DFT results

Formula & Symmetry & Case & Functional & Remark & Result \\
\hline
wurtzite beryllium monoxide & P6$_3$mc, #186 & P replacing Be (P$_{\mathrm{Be}}$), charge +3, defect conc. 1E20 cm-3, w/o free-carrier scattering & r2SCAN + T-matrix and Boltzmann transport & this method missed its lab check on dopants that give free carriers & mean phonon-defect scattering rate at 3 THz (mass perturbation only) 0.34 ns⁻¹; mean phonon-defect scattering rate at 4 THz (mass perturbation only) 1.3 ns⁻¹; mean phonon-defect scattering rate at 6 THz (mass perturbation only) 12 ns⁻¹; mean phonon-defect scattering rate at 8 THz (mass perturbation only) 90 ns⁻¹; mean phonon-defect scattering rate at 12 THz (mass perturbation only) 53 ns⁻¹; mean phonon-defect scattering rate at 16 THz (mass perturbation only) 76 ns⁻¹ \\
baddeleyite (zirconium(IV) oxide) & - & C replacing Zr (C$_{\mathrm{Zr}}$), uncharged, C shifted off its lattice site, akin to an interstitial next to a vacancy, 1E20 defects per cm³ & PBEsol (partly with r2SCAN force constants) + T-matrix and Boltzmann transport & the same calculation in r2SCAN missed its lab check; the host's anharmonic force constants fit less well than usual & mean phonon-defect scattering rate at 1.5 THz (mass perturbation only) 0.35 ns⁻¹; mean phonon-defect scattering rate at 2 THz (mass perturbation only) 1.0 ns⁻¹; mean phonon-defect scattering rate at 3 THz (mass perturbation only) 5.6 ns⁻¹; mean phonon-defect scattering rate at 4 THz (mass perturbation only) 15 ns⁻¹; mean phonon-defect scattering rate at 6 THz (mass perturbation only) 62 ns⁻¹; mean phonon-defect scattering rate at 8 THz (mass perturbation only) 61 ns⁻¹ \\
zinc-blende aluminium arsenide & F-43m, #216 & Co replacing Al (Co$_{\mathrm{Al}}$), charge state -1, 3 unpaired electrons, free-carrier scattering neglected, defect concentration 1 × 10²⁰ cm⁻³ & PBEsol (partly with r2SCAN force constants) + T-matrix and Boltzmann transport & the same calculation in r2SCAN missed its lab check on dopants that give free carriers; leaves out scattering by the defect's spin or reorientation & mean phonon-defect scattering rate at 0.5 THz (mass perturbation only) 0.0037 ns⁻¹; mean phonon-defect scattering rate at 1 THz (mass perturbation only) 0.074 ns⁻¹; mean phonon-defect scattering rate at 1.5 THz (mass perturbation only) 0.59 ns⁻¹; mean phonon-defect scattering rate at 2 THz (mass perturbation only) 4.9 ns⁻¹; mean phonon-defect scattering rate at 3 THz (mass perturbation only) 11 ns⁻¹; mean phonon-defect scattering rate at 4 THz (mass perturbation only) 8.1 ns⁻¹ \\
zinc-blende gallium(III) antimonide & - & Si replacing Ga (Si$_{\mathrm{Ga}}$), charge +1, defect conc. 1E20 cm-3, w/o free-carrier scattering & r2SCAN + T-matrix and Boltzmann transport & this method missed its lab check on dopants that give free carriers & mean phonon-defect scattering rate at 0.5 THz (mass perturbation only) 0.0066 ns⁻¹; mean phonon-defect scattering rate at 1 THz (mass perturbation only) 0.14 ns⁻¹; mean phonon-defect scattering rate at 1.5 THz (mass perturbation only) 1.8 ns⁻¹; mean phonon-defect scattering rate at 2 THz (mass perturbation only) 8.8 ns⁻¹; mean phonon-defect scattering rate at 3 THz (mass perturbation only) 1.3 ns⁻¹ \\
wurtzite gallium mononitride & P6$_3$mc, #186 & H replacing N (H$_{\mathrm{N}}$), uncharged, H shifted off its lattice site, akin to an interstitial next to a vacancy, 1E20 defects per cm³ & PBEsol (partly with r2SCAN force constants) + T-matrix and Boltzmann transport & the same calculation in r2SCAN missed its lab check; from a small supercell, whose images affect the defect strongly & mean phonon-defect scattering rate at 1 THz (mass perturbation only) 0.0016 ns⁻¹; mean phonon-defect scattering rate at 1.5 THz (mass perturbation only) 0.0079 ns⁻¹; mean phonon-defect scattering rate at 2 THz (mass perturbation only) 0.024 ns⁻¹; mean phonon-defect scattering rate at 3 THz (mass perturbation only) 0.11 ns⁻¹; mean phonon-defect scattering rate at 4 THz (mass perturbation only) 0.42 ns⁻¹; mean phonon-defect scattering rate at 6 THz (mass perturbation only) 0.66 ns⁻¹ \\
diamond-cubic germanium & Fd-3m, #227 & Li substitutional (Li$_{\mathrm{Ge}}$), charge state -1, 2 unpaired electrons, free-carrier scattering neglected, defect concentration 1 × 10²⁰ cm⁻³ & r2SCAN + T-matrix and Boltzmann transport & this method missed its lab check on dopants that give free carriers; leaves out scattering by the defect's spin or reorientation; rough, as its electronic state depends on the k-points; rough, as an atom is too loosely held to be harmonic & mean phonon-defect scattering rate at 0.5 THz (mass perturbation only) 0.0086 ns⁻¹; mean phonon-defect scattering rate at 1 THz (mass perturbation only) 0.14 ns⁻¹; mean phonon-defect scattering rate at 1.5 THz (mass perturbation only) 0.77 ns⁻¹; mean phonon-defect scattering rate at 2 THz (mass perturbation only) 4.4 ns⁻¹; mean phonon-defect scattering rate at 3 THz (mass perturbation only) 29 ns⁻¹; mean phonon-defect scattering rate at 4 THz (mass perturbation only) 45 ns⁻¹ \\
4H-carborundum & P6$_3$mc, #186 & Y replacing C (Y$_{\mathrm{C}}$), polytype 4H, site C(k), defect charge +3, Y off-site after relaxation, similar to interstitial + adjacent vacancy, free-carrier scattering excluded, 1E20 defects/cm3 & r2SCAN + T-matrix and Boltzmann transport & this method missed its lab check on dopants that give free carriers & mean phonon-defect scattering rate at 2 THz (mass perturbation only) 0.64 ns⁻¹; mean phonon-defect scattering rate at 3 THz (mass perturbation only) 4.4 ns⁻¹; mean phonon-defect scattering rate at 4 THz (mass perturbation only) 24 ns⁻¹; mean phonon-defect scattering rate at 6 THz (mass perturbation only) 340 ns⁻¹; mean phonon-defect scattering rate at 8 THz (mass perturbation only) 100 ns⁻¹; mean phonon-defect scattering rate at 12 THz (mass perturbation only) 70 ns⁻¹ \\
wurtzite aluminium nitride & - & Mo replacing Al (Mo$_{\mathrm{Al}}$), charge +3, defect conc. 1E20 cm-3, w/o free-carrier scattering & HSE06 (partly with r2SCAN force constants) + T-matrix and Boltzmann transport & the same calculation in r2SCAN missed its lab check on dopants that give free carriers; from a small supercell, whose images affect the defect strongly & mean phonon-defect scattering rate at 2 THz (mass perturbation only) 0.98 ns⁻¹; mean phonon-defect scattering rate at 3 THz (mass perturbation only) 7.6 ns⁻¹; mean phonon-defect scattering rate at 4 THz (mass perturbation only) 51 ns⁻¹; mean phonon-defect scattering rate at 6 THz (mass perturbation only) 190 ns⁻¹; mean phonon-defect scattering rate at 8 THz (mass perturbation only) 60 ns⁻¹; mean phonon-defect scattering rate at 12 THz (mass perturbation only) 64 ns⁻¹ \\
c-boron nitride & - & P replacing N (P$_{\mathrm{N}}$), charge q = 0, n$_{def}$ = 1×10²⁰ cm⁻³ & HSE06 (partly with r2SCAN force constants) + T-matrix and Boltzmann transport & the same calculation in r2SCAN missed its lab check & mean phonon-defect scattering rate at 3 THz (mass perturbation only) 0.041 ns⁻¹; mean phonon-defect scattering rate at 4 THz (mass perturbation only) 0.14 ns⁻¹; mean phonon-defect scattering rate at 6 THz (mass perturbation only) 0.85 ns⁻¹; mean phonon-defect scattering rate at 8 THz (mass perturbation only) 3.6 ns⁻¹; mean phonon-defect scattering rate at 12 THz (mass perturbation only) 46 ns⁻¹; mean phonon-defect scattering rate at 16 THz (mass perturbation only) 75 ns⁻¹ \\
beta-trisilicon tetranitride & - & Mg replacing Si (Mg$_{\mathrm{Si}}$), charge -2, defect conc. 1E20 cm-3, w/o free-carrier scattering & PBEsol (partly with r2SCAN force constants) + T-matrix and Boltzmann transport & the same calculation in r2SCAN missed its lab check on dopants that give free carriers; this method makes the pure crystal's conductivity far too high & mean phonon-defect scattering rate at 2 THz (mass perturbation only) 0.0028 ns⁻¹; mean phonon-defect scattering rate at 3 THz (mass perturbation only) 0.017 ns⁻¹; mean phonon-defect scattering rate at 4 THz (mass perturbation only) 0.042 ns⁻¹; mean phonon-defect scattering rate at 6 THz (mass perturbation only) 0.31 ns⁻¹; mean phonon-defect scattering rate at 8 THz (mass perturbation only) 1.0 ns⁻¹; mean phonon-defect scattering rate at 12 THz (mass perturbation only) 1.5 ns⁻¹ \\
alpha-aluminum(III) oxide & - & Mo replacing Al (Mo$_{\mathrm{Al}}$), charge +3, defect conc. 1E20 cm-3, w/o free-carrier scattering & r2SCAN + T-matrix and Boltzmann transport & this method missed its lab check on dopants that give free carriers & mean phonon-defect scattering rate at 2 THz (mass perturbation only) 0.58 ns⁻¹; mean phonon-defect scattering rate at 3 THz (mass perturbation only) 4.5 ns⁻¹; mean phonon-defect scattering rate at 4 THz (mass perturbation only) 29 ns⁻¹; mean phonon-defect scattering rate at 6 THz (mass perturbation only) 210 ns⁻¹; mean phonon-defect scattering rate at 8 THz (mass perturbation only) 84 ns⁻¹; mean phonon-defect scattering rate at 12 THz (mass perturbation only) 42 ns⁻¹ \\
cubic BAs & F-43m & Fe on B's site, charge +1, no free-carrier scattering, 1e20 defects/cm³ & r2SCAN + T-matrix and Boltzmann transport & this method missed its lab check on dopants that give free carriers & mean phonon-defect scattering rate at 1.5 THz (mass perturbation only) 0.089 ns⁻¹; mean phonon-defect scattering rate at 2 THz (mass perturbation only) 0.32 ns⁻¹; mean phonon-defect scattering rate at 3 THz (mass perturbation only) 2.4 ns⁻¹; mean phonon-defect scattering rate at 4 THz (mass perturbation only) 17 ns⁻¹; mean phonon-defect scattering rate at 6 THz (mass perturbation only) 16 ns⁻¹; mean phonon-defect scattering rate at 8 THz (mass perturbation only) 7.3 ns⁻¹ \\